Computed values

Formula & Method & Result \\
\hline
type-B CoSi$_{2}$/Si interface with 2/3 ML As in plane 2 and a doping concentration of 3 × 10²⁰ cm⁻³ & PBE & n-type Schottky barrier height -0.138 eV; W$_{sep}$ 2.27 J/m^2; Fermi level depth in the slab's bands 0.14 eV; log10 of the p-type specific contact resistivity -8.15 Ω cm² \\
type-A epitaxial NiSi$_{2}$ on 3 × 10²⁰ cm⁻³ doped Si with 1/3 aluminum occupancy in plane 1 & PBEsol interface lineup with HSE06 bulk band edges including spin-orbit coupling & n-type Schottky barrier height 0.815 eV \\